Relaxed structures from a DFT study of interstitial O near the interface of SiO2 on Si(111)

They can include metastable forms and reference structures, such as a clean host or a free molecule. Learned potentials proposed many of the starting structures, and made any amorphous part.

A periodic cell (H12O171Si364, charge -2), relaxed in HSE06:
547
Lattice="11.5491 13.3358 0 -11.5491 13.3358 0 -0.2515 0.7446 30.4363" pbc="T T T"
Si -2.008 3.623 0.552
Si 7.599 13.545 0.646
Si -2.003 16.952 0.552
Si -0.111 0.283 0.701
Si 0.022 6.907 0.74
Si 3.759 6.936 0.743
Si -5.957 10.335 0.69
Si -1.972 10.258 0.692
Si 1.85 10.277 0.743
Si 5.599 10.338 0.698
Si -3.926 13.538 0.681
Si -0.108 13.612 0.703
Si 0.026 20.233 0.718
Si 3.748 20.268 0.729
Si -1.969 23.593 0.67
Si 1.847 23.614 0.736
Si 1.952 3.454 0.758
Si -7.778 13.726 0.805
Si 3.782 13.728 0.801
Si 1.956 16.786 0.755
Si -5.872 16.935 0.84
Si 5.674 16.936 0.835
Si -3.938 6.861 0.862
Si -3.929 20.19 0.854
Si -0.093 2.508 1.448
Si -3.969 9.174 1.366
Si 7.587 9.169 1.357
Si -3.895 15.802 1.41
Si -0.089 15.839 1.447
Si 7.65 15.802 1.401
Si 1.897 5.725 1.485
Si -1.941 5.805 1.484
Si -0.06 9.141 1.505
Si -7.801 9.15 1.527
Si 3.753 9.154 1.535
Si -9.704 12.52 1.456
Si -5.875 12.525 1.509
Si -1.998 12.469 1.503
Si 1.853 12.522 1.452
Si 5.676 12.524 1.52
Si 9.536 12.473 1.468
Si -1.935 19.136 1.481
Si 1.894 19.056 1.484
Si -0.061 22.469 1.488
Si -5.884 19.155 1.59
Si 5.657 19.156 1.585
Si -7.728 15.84 1.767
Si 3.823 15.839 1.768
Si -0.077 2.493 3.824
Si -1.961 5.8 3.84
Si -3.933 9.16 3.765
Si 7.619 9.157 3.759
Si -9.702 12.496 3.825
Si 1.853 12.497 3.824
Si 9.547 12.479 3.826
Si -3.897 15.807 3.797
Si -0.074 15.827 3.824
Si 7.65 15.806 3.79
Si -1.959 19.134 3.838
Si 1.873 19.11 3.848
Si -0.072 22.473 3.839
Si 1.876 5.775 3.851
Si -7.775 9.148 3.871
Si -0.068 9.14 3.853
Si 3.779 9.15 3.877
Si -5.855 12.497 3.863
Si -1.992 12.477 3.852
Si 5.695 12.496 3.871
Si -5.86 19.157 3.92
Si 5.684 19.156 3.915
Si -7.754 15.823 4.054
Si 3.795 15.822 4.055
Si -3.905 4.696 4.6
Si -0.055 4.695 4.65
Si -2.011 8.039 4.598
Si 1.857 8.013 4.623
Si -5.835 8.056 4.638
Si 5.719 8.057 4.642
Si -7.782 11.381 4.637
Si -3.924 11.364 4.614
Si -0.061 11.37 4.627
Si 3.767 11.382 4.644
Si 7.627 11.361 4.611
Si -1.986 14.704 4.623
Si 9.56 14.702 4.615
Si -3.901 18.033 4.606
Si 1.851 21.348 4.617
Si -2.01 21.373 4.598
Si -0.073 24.705 4.611
Si 3.783 4.721 4.734
Si -9.721 14.699 4.666
Si -5.799 14.702 4.681
Si 1.83 14.699 4.669
Si 5.75 14.702 4.68
Si -0.055 18.029 4.652
Si 3.78 18.056 4.731
Si -3.903 4.704 6.96
Si -0.056 4.701 6.997
Si -5.832 8.05 6.991
Si -1.998 8.037 6.969
Si 1.865 8.023 6.976
Si 5.721 8.05 6.997
Si -7.771 11.376 6.994
Si -3.912 11.363 6.975
Si -0.062 11.367 6.983
Si 3.778 11.375 7.003
Si 7.638 11.357 6.973
Si -9.71 14.694 7.02
Si -5.813 14.699 7.024
Si -1.987 14.704 6.982
Si 1.84 14.695 7.023
Si 5.736 14.695 7.022
Si 9.559 14.701 6.976
Si -3.901 18.042 6.966
Si -0.058 18.037 7
Si -1.999 21.371 6.972
Si 1.856 21.359 6.971
Si -0.074 24.703 6.97
Si 3.789 4.714 7.06
Si 3.785 18.048 7.056
Si 1.848 23.584 7.748
Si -0.084 0.242 7.79
Si -1.988 3.591 7.754
Si 1.857 3.587 7.793
Si -3.915 6.924 7.772
Si -0.064 6.93 7.762
Si 3.795 6.941 7.792
Si 1.855 10.242 7.769
Si -5.837 10.268 7.775
Si -1.986 10.257 7.768
Si 5.712 10.269 7.782
Si -7.761 13.598 7.788
Si -3.896 13.578 7.781
Si -0.082 13.58 7.796
Si 3.788 13.598 7.792
Si 7.652 13.573 7.778
Si -5.813 16.933 7.777
Si -1.987 16.929 7.763
Si 1.856 16.924 7.797
Si 5.734 16.93 7.767
Si -3.913 20.259 7.783
Si -0.068 20.264 7.77
Si 3.789 20.277 7.782
Si -1.988 23.59 7.776
Si -1.985 3.596 10.103
Si 1.863 3.59 10.137
Si -3.913 6.927 10.137
Si -0.048 6.93 10.119
Si 3.802 6.928 10.138
Si 1.859 10.23 10.125
Si -5.832 10.264 10.13
Si -1.978 10.261 10.131
Si 5.718 10.263 10.137
Si -3.903 13.582 10.13
Si 7.644 13.571 10.127
Si -5.802 16.937 10.122
Si -1.986 16.937 10.111
Si 1.861 16.929 10.141
Si 5.743 16.928 10.109
Si -3.913 20.262 10.149
Si -0.057 20.264 10.131
Si 3.789 20.264 10.125
Si -1.985 23.592 10.143
Si 1.844 23.576 10.099
Si -0.087 26.912 10.146
Si -7.76 13.599 10.152
Si -0.082 13.578 10.15
Si 3.79 13.597 10.156
Si -0.075 2.478 10.889
Si -1.971 5.823 10.886
Si 1.878 5.812 10.915
Si -0.071 9.136 10.946
Si 3.798 9.144 10.917
Si -7.769 9.152 10.879
Si -3.899 9.157 10.916
Si -9.697 12.456 10.883
Si -5.826 12.479 10.926
Si 1.854 12.452 10.888
Si 5.72 12.479 10.937
Si -7.733 15.848 10.891
Si -3.888 15.805 10.905
Si -0.076 15.816 10.894
Si 3.813 15.848 10.891
Si 7.66 15.796 10.886
Si -5.837 19.144 10.945
Si 5.705 19.139 10.911
Si -1.978 19.156 10.914
Si 1.873 19.152 10.924
Si -3.908 22.491 10.934
Si -0.066 22.476 10.945
Si -2.006 12.472 10.96
Si 9.542 12.47 10.967
Si -0.069 2.481 13.23
Si -1.952 5.828 13.232
Si -9.708 12.439 13.226
Si 1.851 12.434 13.23
Si -0.069 15.824 13.233
Si 7.675 15.791 13.233
Si -7.717 15.881 13.235
Si 3.828 15.877 13.235
Si 3.773 22.482 13.216
Si 1.896 5.811 13.273
Si -0.077 9.125 13.319
Si 3.822 9.125 13.263
Si -3.891 9.16 13.276
Si -5.827 12.483 13.284
Si -2.027 12.485 13.328
Si 5.72 12.478 13.3
Si 9.515 12.476 13.338
Si -3.871 15.816 13.254
Si -5.836 19.146 13.309
Si 5.699 19.127 13.269
Si -1.966 19.167 13.264
Si 1.882 19.152 13.285
Si -3.903 22.481 13.293
Si -0.081 22.464 13.315
Si -9.645 14.704 13.832
Si 1.9 14.7 13.829
Si -3.871 4.691 13.927
Si -5.837 8.041 13.941
Si -0.038 4.701 14.019
Si 1.891 8.031 14.045
Si 3.787 11.344 14.027
Si -7.763 11.354 14.006
Si -5.816 14.731 14.005
Si 5.728 14.735 14.014
Si -3.88 18.037 14.012
Si -0.045 18.038 14.044
Si -2.014 8.01 14.133
Si 5.745 8.028 14.09
Si -0.102 11.365 14.06
Si -1.961 14.719 14.112
Si 9.587 14.716 14.114
Si -2.008 21.361 14.135
Si 1.882 21.372 14.067
Si -0.103 24.7 14.069
Si 7.602 11.339 14.18
Si -3.94 11.352 14.17
Si -7.761 18.064 14.19
Si 3.781 18.065 14.185
Si -9.607 14.677 16.114
Si 1.948 14.677 16.109
Si 7.705 17.989 16.24
Si -5.834 8.036 16.256
Si -7.8 11.328 16.346
Si -5.829 14.72 16.338
Si -3.854 17.963 16.331
Si -0.005 4.709 16.366
Si 5.924 7.915 16.428
Si 1.941 8.01 16.389
Si -0.145 11.342 16.415
Si 3.774 11.319 16.368
Si 5.727 14.746 16.355
Si -0.029 18.052 16.389
Si 1.88 21.354 16.424
Si -0.173 24.686 16.426
Si -2.038 7.94 16.532
Si -1.912 14.731 16.494
Si 9.615 14.736 16.507
Si -2.077 21.249 16.505
Si -3.981 11.331 16.584
Si 7.544 11.307 16.59
Si -7.758 18.071 16.628
Si 3.783 18.076 16.63
Si -11.463 13.612 17.044
Si -7.738 13.562 17.006
Si 0.09 13.604 17.035
Si 3.816 13.568 17.009
Si 1.837 3.453 17.133
Si -4.071 6.788 17.142
Si 1.798 10.248 17.065
Si -3.915 13.64 17.138
Si 7.617 13.618 17.139
Si 1.822 16.791 17.129
Si 5.811 16.979 17.149
Si 1.782 23.606 17.079
Si -1.919 3.677 17.227
Si 0.008 6.927 17.164
Si -5.964 10.158 17.247
Si -5.768 16.919 17.175
Si -0.051 20.271 17.186
Si 3.934 7.06 17.307
Si 5.573 10.078 17.26
Si -2.042 10.166 17.296
Si -1.923 16.979 17.271
Si 3.87 20.404 17.305
Si -2.061 23.468 17.275
Si -3.8 19.894 17.644
H -7.795 13.601 18.486
H 3.762 13.623 18.487
O -10.986 13.793 18.624
O 0.56 13.784 18.613
O 1.519 3.001 18.709
O -4.609 6.469 18.694
O 1.679 10.286 18.696
O 1.575 16.312 18.703
O -5.124 19.604 18.704
O -2.606 19.555 18.744
O 1.722 23.72 18.71
O 7.406 13.831 18.762
O -4.107 13.856 18.759
O -5.602 17.001 18.814
O 6.16 17.221 18.756
O -1.816 3.924 18.866
O 3.995 7.494 18.924
O 5.229 9.848 18.887
O -6.246 9.87 18.868
O -2.002 9.98 18.948
O -1.791 17.141 18.892
O 4.167 20.821 18.902
O -2.04 23.315 18.931
Si 0.19 6.841 19.502
Si -10.354 14.977 19.527
Si 1.207 14.962 19.516
Si 0.346 20.161 19.496
Si 6.579 18.519 19.64
Si -5.195 18.32 19.704
H 1.605 19.379 19.655
Si -6.972 8.768 19.839
H 1.22 5.861 19.911
Si 4.506 8.74 19.854
O -1.281 6.291 20.022
Si -2.161 18.382 19.976
O 0.614 8.308 20.11
Si 1.624 9.589 20.139
O -3.577 11.697 20.095
O 7.949 11.679 20.139
Si -3.522 13.307 20.14
Si 8.015 13.283 20.133
O 0.702 21.675 20.056
Si 1.67 22.96 20.127
Si -2.011 4.842 20.197
O 2.54 14.405 20.248
O 9.537 13.777 20.277
O -9.013 14.459 20.263
O -0.819 19.421 20.328
Si -2.644 10.412 20.366
O -2.015 13.809 20.351
O -3.78 18.141 20.415
Si -2.662 23.717 20.361
O -3.604 4.923 20.463
O 3.204 22.616 20.514
O 3.143 9.255 20.568
O 0.11 1.905 20.691
O 0.144 15.251 20.682
O 5.322 18.732 20.654
O -6.424 18.462 20.78
O -3.581 22.585 21.045
O -5.988 8.511 21.125
O 5.511 8.473 21.122
O -3.542 9.263 21.055
O 1.099 10.705 21.171
O 1.14 24.038 21.201
O -1.5 10.754 21.431
O -4.384 13.829 21.365
O 7.208 13.878 21.366
Si 10.612 14.226 21.386
Si -0.91 14.281 21.422
O -1.741 17.544 21.431
O -1.487 24.044 21.4
O -1.381 4.186 21.517
O 4.75 14.726 21.536
O -6.803 14.78 21.563
Si -8.399 14.841 21.696
Si 3.152 14.795 21.677
O -0.167 12.94 21.945
O -0.188 26.245 21.927
Si 6.693 9.128 22.031
Si -4.815 9.173 22.046
Si -0.119 11.333 21.998
Si -0.12 24.631 21.991
O -8.875 16.331 22.134
O 2.698 16.288 22.105
Si 5.166 18.869 22.259
H 0.635 19.559 22.265
Si -5.53 14.238 22.375
Si 6.029 14.227 22.365
Si -6.452 18.743 22.359
O 1.341 6.923 22.635
O -5.223 10.629 22.621
O 6.27 10.57 22.642
O 9.934 15.111 22.569
O -1.485 15.186 22.628
O 1.299 20.154 22.62
O -4.937 6.106 22.676
Si -1.215 16.811 22.706
O -4.997 19.35 22.685
O 3.916 19.79 22.747
Si -1.159 3.316 22.843
O 3.878 6.394 22.813
O -8.914 13.81 22.844
O 2.629 13.782 22.837
H 0.614 7.419 23.01
O 0.37 17.029 22.965
O 5.102 17.454 23.039
O 5.61 12.966 23.246
O 0.367 3.292 23.283
O -5.98 12.987 23.267
O -6.527 17.411 23.279
O -4.421 8.406 23.441
O -4.947 15.341 23.381
O 6.563 15.346 23.385
Si 1.87 16.771 23.418
O -4.445 21.675 23.401
Si 1.934 3.382 23.527
O 0.037 10.839 23.518
O 0.007 24.195 23.529
Si 2.482 6.36 23.636
Si 2.501 19.665 23.571
Si -5.516 11.588 23.879
Si 6.023 11.562 23.88
Si -4.532 6.898 24.003
O 2.427 18.132 24.039
Si -4.552 20.176 23.98
O -1.913 3.985 24.092
O 2.271 4.832 24.073
Si 5.948 16.622 24.124
O -1.833 17.352 24.108
Si -5.548 16.556 24.228
Si -9.274 14.066 24.407
Si 2.177 14.065 24.37
O -3.143 6.311 24.624
O 0.693 13.528 24.642
O 2.094 15.659 24.576
O -3.158 19.628 24.616
O -10.795 13.641 24.686
O -9.168 15.654 24.662
O -6.736 11.068 24.795
O 4.783 11.132 24.814
O 7.177 17.393 24.808
O 7.313 11.741 24.862
O -4.238 11.789 24.871
H -1.764 13.126 24.914
H 9.86 13.126 24.871
O -4.311 17.35 24.856
Si 0.709 23.925 24.939
O 2.291 24.223 24.931
Si -2.939 4.743 25.047
Si 0.699 10.599 24.955
O 2.27 10.928 25.01
Si -2.887 18.073 25.047
O 2.368 20.498 24.968
O 2.356 7.146 25.056
O -5.763 19.965 25.06
O 5.797 19.983 25.059
O 0.58 9.033 25.288
O -8.247 13.254 25.35
O 3.239 13.328 25.349
O 4.954 16.213 25.334
O 0.564 22.378 25.308
O -6.439 16.048 25.477
Si -8.017 11.669 25.57
Si 3.514 11.749 25.597
Si -0.493 13.052 25.629
Si -0.437 26.415 25.622
O -0.077 11.526 26.027
O 0.006 24.9 26.022
Si 1.447 7.952 26.111
Si 1.453 21.266 26.052
Si 7.53 11.976 26.449
Si -4.052 12.004 26.465
O -2.472 4.632 26.596
O -2.426 17.977 26.605
Si -5.832 19.615 26.636
Si 5.718 19.607 26.634
O 7.525 13.542 26.838
O -2.651 11.337 26.934
O 8.929 11.294 26.899
O -4.103 13.565 26.867
Si 5.06 16.591 26.901
O 0.333 20.463 26.938
O 0.31 7.153 26.968
O -0.574 13.956 26.954
O 10.953 13.962 26.957
Si -6.443 16.574 26.998
O 5.769 18.043 27.018
O -5.794 18.055 27.035
O -4.524 7.012 27.183
O 2.434 8.6 27.22
O -7.813 11.448 27.166
O 3.761 11.544 27.189
O -4.52 20.35 27.179
O 2.451 21.903 27.168
O 4.358 6.834 27.277
O -5.218 11.258 27.264
O 6.358 11.275 27.279
O 4.353 20.132 27.279
O -7.915 16.641 27.628
O 3.621 16.646 27.604
O 5.905 15.458 27.668
O -0.63 3.147 27.799
O -0.953 9.389 27.798
O -3.035 15.733 27.796
O 8.468 15.752 27.822
O -0.595 16.476 27.818
O -0.925 22.706 27.795
Si -2.14 3.709 27.885
Si 7.286 14.689 27.947
O -9.993 15.115 27.932
O -5.606 15.527 27.889
Si -2.108 17.039 27.88
Si -0.041 1.658 28.046
Si 3.745 8.109 28.026
O -6.691 9.23 28.021
O 4.846 9.278 28.007
Si -6.565 10.834 27.998
Si 4.996 10.879 28.003
Si -4.233 14.702 28.006
O 1.573 15.085 27.958
Si 3.734 21.415 28.012
O -2.098 7.063 28.11
Si -0.667 7.808 28.085
Si -2.271 10.288 28.099
Si -0.026 14.98 28.055
O -2.08 20.385 28.09
Si -0.641 21.118 28.058
Si -2.246 23.601 28.085
O -3.506 9.245 28.243
O -3.485 22.567 28.244
Si -3.596 7.636 28.305
Si -3.577 20.957 28.295
Si -8.872 15.963 28.719
Si 2.692 15.96 28.717
O -2.326 4.433 29.328
O -2.318 17.75 29.33
O 7.274 14.088 29.444
O -0.461 1.086 29.496
O -0.007 7.641 29.542
O 3.397 7.708 29.539
O -2.099 11.092 29.484
O -6.503 11.343 29.522
O 5.059 11.365 29.533
O -4.165 14.058 29.482
O -0.464 14.4 29.498
O 0.008 20.944 29.523
O 3.365 21.028 29.526
O -2.087 24.425 29.462
O 1.98 3.808 29.603
O -8.064 14.897 29.642
O 3.527 14.914 29.64
O 1.993 17.14 29.602
O -4.277 7.242 29.696
H 1.615 10.98 29.688
O -4.255 20.563 29.69
H 1.617 24.325 29.681
H -6.284 17.701 29.797
H 5.262 17.692 29.791
